formula, space group, theory, result
orthorhombic PdRb2IBr3, Amm2, r2SCAN+rVV10, hole eff. mass (a direction) 1.0 m_0
ScSe2, P-1, r2SCAN+rVV10, effective mass of holes at an angle of 17° to [11−1] 0.18 m_0; effective mass of holes at an angle of 9° to [111] 0.89 m_0; mh at 19° to the (100) plane normal 4.1 m_0
tetragonal TaBaO2N, P4/mmm, r²SCAN, hole effective mass in the ab plane 1.2 m_0; hole eff. mass (c direction) 0.16 m_0
orthorhombic LiNa3Br4, Cmmm, r2SCAN+rVV10, hole eff. mass (c direction) 2.1 m_0; hole effective mass along the b axis 2.2 m_0; hole eff. mass (a direction) 2.4 m_0
orthorhombic C2H8I3NSn, Pna21, r2SCAN+rVV10, hole eff. mass (a direction) 0.79 m_0; hole eff. mass (c direction) 2.1 m_0; hole effective mass along the b axis 3.6 m_0
monoclinic CuYCsBr5, C2/c, r2SCAN+rVV10, hole effective mass along the b axis 3.4 m_0; mh* (4° from a) 5.2 m_0; m* of holes at 4° from the normal to (001) 21 m_0
Cs2CaCrI6, C2/m, r2SCAN+U+rVV10, hole eff. mass (a direction) 1.5 m_0; hole effective mass along the b axis 7.4 m_0
trigonal CoAs2O6, P-31m, r2SCAN+U, hole effective mass in the ab plane 6.5 m_0; hole eff. mass (c direction) 20 m_0
triclinic C5H11NO5S, P-1, r2SCAN+rVV10, effective mass of holes at an angle of 12° to [1−10] 2.1 m_0; effective mass of holes at an angle of 11° to [11−1] 4.1 m_0; effective mass of holes at an angle of 4° to [101] 16 m_0
rhombohedral Au3KRb2As2, R-3m, r2SCAN+rVV10, hole effective mass in the ab plane 1.1 m_0; hole eff. mass (c direction) 0.50 m_0
rhombohedral In3PtLi3O8, R-3m, r²SCAN, hole effective mass in the ab plane 6.8 m_0; hole eff. mass (c direction) 5.1 m_0
KLiBeCl4, P21/m, r²SCAN, hole effective mass along the b axis 0.79 m_0; hole eff. mass (a direction) 15 m_0
monoclinic CoGeS, P21, r²SCAN, mh at 17° to the (100) plane normal 0.66 m_0; hole effective mass along the b axis 1.4 m_0; effective mass of holes at 17° to the c-axis 2.0 m_0
monoclinic MoO2IBr, Cc, r2SCAN+rVV10, hole eff. mass (c direction) 0.56 m_0; effective hole mass mh along the reciprocal axis a* 0.94 m_0; hole effective mass along the b axis 17 m_0
trigonal ScCdLiF6, P-31c, r²SCAN, hole effective mass in the ab plane 3.8 m_0; hole eff. mass (c direction) 2.6 m_0
Na3MgIn3Br8, R-3m, r2SCAN+rVV10, hole effective mass in the ab plane 2.5 m_0; hole eff. mass (c direction) 0.32 m_0